Within RPBE//r2SCAN+rVV10, the removal of one surface atom as AlF(g) on F/Al(110) with 4.4 F atoms nm⁻² adsorbed on the originally clean surface (0.90 nm² supercell) (remark: not checked against measurements; a rebuilt layer, which a real surface needn't reach; an upper bound) is found to have a lowest removal energy found among the sites, with any ligands supplied by the surface of 1.92 eV.